Simulation summary

| crystal | space group | functional | result |
|---|---|---|---|
| strontium magnesium platinum germanide (Sr2MgPt4Ge3) | P-4m2 | r2SCAN | mean Bader charge (Sr) 1.43 e; mean Bader charge (Mg) 1.55 e; mean Bader charge (Pt) -1.26 e; mean Bader charge (Ge) 0.22 e |
| Sr2IrIn intermetallic | Amm2 | r2SCAN | states at the Fermi level per eV per atom of its element (Sr 4d) 0.31; states at the Fermi level per eV per atom of its element (Ir 5d) 0.41; states at the Fermi level per eV per atom of its element (In 5s) 0.027; states at the Fermi level per eV per atom of its element (In 5p) 0.55 |
| Sc6Sb5As | C2/m | HSE06 | theoretical band gap 0.00 eV |
| niobium aluminum boride (Nb3AlB4) | Pmmm | r2SCAN | plasma frequency 4.53 eV; rms Fermi velocity 4.07 ×10⁵ m/s; resistivity times mean free path 11.2 ×10⁻¹⁶ Ω m²; lowest plasma frequency 2.93 eV; highest plasma frequency 5.17 eV; resistivity times mean free path along best axis 8.42 ×10⁻¹⁶ Ω m² |
| Ag2BrClF | C2/m | r²SCAN+rVV10 | electrons per atom (filled shells, F 2p) 5.7; band centre from the Fermi level (filled shells, F 2p) -3.85 eV |
| magnesium tungsten rhodium boride (Mg2WRh5B2) | P4/mbm | r2SCAN | absorption of a small sphere in water (400 to 700 nm) 12 μm²/μm³; absorption of a small sphere in water (700 to 1350 nm) 5.6 μm²/μm³ |
| Mn2Cr(PO4)3 | C2/c | r²SCAN+U | electron mass (normal to the bc plane) 0.85 m_e; electron mass (along b) 2.3 m_e; electron mass (along c) 2.8 m_e |
| Hf2MoPt | Fm-3m | r2SCAN | plasma frequency 3.25 eV; rms Fermi velocity 4.66 ×10⁵ m/s; resistivity times mean free path 22.8 ×10⁻¹⁶ Ω m² |
| Ag6In5Ga intermetallic | Immm | r2SCAN | colour CIELAB (L*) 89; colour CIELAB (a*) 3; colour CIELAB (b*) -5; colour CIELAB (C*) 6 |
| protactinium palladium phosphide (PaPdP2) | I4/mmm | r2SCAN | states at the Fermi level 0.30 per eV per atom |
| hafnium cobalt ruthenium boride (Hf2CoRu5B2) | P4/mbm | r2SCAN | theoretical band gap 0.00 eV |
| sulfoapatite Ba10(PO4)6S | - | r2SCAN | elastic constant (C15) 1.4 GPa |